Computed values

We ran DFT-r2SCAN on a (001)-oriented surface of Ba₄Ru₃O₁₀ (Cmce) (terminated by a half-occupied layer of O over RuO₂) and found that its surface energy is 0.90 J/m².

We ran DFT-HSE06 on Ti on Al's site in alpha-AlF3 (R-3c) and found that its transition level above valence band (+1/0) is 4.80 eV, its transition level below conduction band (+1/0) is 5.72 eV, its transition level above valence band (0/-1) is 8.52 eV and its transition level below conduction band (0/-1) is 2.00 eV.